Calculated properties

At the DFT (PBEsol) level, AsCdGaSe (R3m, no. 160) shows a compression modulus of 59 GPa.
At the DFT (PBEsol) level, CaYZn (I4mm) shows a compression modulus of 38 GPa.
According to HISS, La5TiIn2N2 (I4/mmm) (remark: without LO-TO splitting) has a highest Γ-point phonon frequency of 518 1/cm.
At the rMS-RPBEl level, Cu2Al3 (P-3m1) shows a calculated energy gap of 0.00 eV.
At the GFN1-xTB (tight binding) level, CGeSi₁₀ (P3m1, no. 156) (-3% biaxial strain in (0001), no Poisson relaxation) shows a strain-induced change in total energy of 28.31 meV atom⁻¹ and an avg. in-plane stress (+ = tension) of -7.579 GPa.
At the hybrid DFT (HSE06) level, CuIrMg₄ (I422, no. 97) (5 GPa) shows an electronic density of states near the Fermi level (within about 0.2 eV) of 0.137 states/eV per atom.
According to TASK, CdCu₂SeSiTe₃ (Cm, no. 8) ([100] axis strained uniaxially by -1%) has a calculated energy gap of 1.21 eV.
According to DFT (r2SCAN), ZnS (P3m1) (+2.4% biaxial strain in the (0001) plane) has a calculated energy gap of 2.51 eV. In the lab, unstrained ZnS (sphalerite, F-43m) shows a band gap of 3.6 eV (at Γ).
According to DFT (PBEsol), Cs₃FH₂ (P3̄m1, no. 164) has a compression modulus of 14 GPa.
According to BLYP, La₂LiO₂S₄Ta (P1, no. 1) has a volume per atom of 21.7 Å^3/atom.
According to PET-OMat-S (machine-learned potential), LuNi₂Sb₂Y (P4̄m2, no. 115) (1:1 superlattice) has a compression modulus of 90 GPa.
According to optPBE-vdW, NiSi2P3 (Imm2) (remark: doubtful: it includes the strain energy of another functional's geometry) has an enthalpy of formation of -0.26 eV/atom.
At the optB86b-vdW level, PtRhIn2 (P4/mmm) (remark: doubtful) shows an avg. Fermi velocity vF of 6.098 10⁵ m/s.
At the hybrid DFT (HSE06) level, AlNSc₂ (P6₃/mmc, no. 194) shows a volume per atom of 16.1 Å^3/atom.
At the HISS+SOC level, Ag₂S₂Sr (P3̄m1, no. 164) shows an effective mass of electrons of 0.23 m₀.
At the MACE-MPA-0 (machine-learned potential) level, CrCu5 (P4/mmm) (remark: not the ground state) shows a Voigt–Reuss–Hill shear modulus of 36.66 GPa, a Young's modulus E in the Hill approximation of 100.2 GPa, a single-crystal elastic constant C11 of 205.2 GPa, a single-crystal elastic constant C12 of 49.96 GPa, a single-crystal elastic constant C13 of 110.0 GPa and a single-crystal elastic constant C33 of 195.0 GPa.